DFT results

[r2SCAN+U] V2AlBa2F11 [P3_2, no. 145], temperature: 100: four-phonon scattering fraction for heat-carrying modes at 100 K from the Boltzmann transport equation with r2SCAN+U = 9.0 %, mean free path at which the normalized cumulative κph reaches 0.5 at 100 K in r²SCAN+U BTE calculations = 27.5 nm